[r2SCAN] Al7Au (Fm-3m, #225): 5d-projected electron count per Au site in the occupied bands = 9.5, gold 5d band centre (filled states only, Fermi level at zero) = -6.08 eV, 3p-projected electron count per Al site in the occupied bands = 2.1, aluminum 3p band centre (filled states only, Fermi level at zero) = -4.64 eV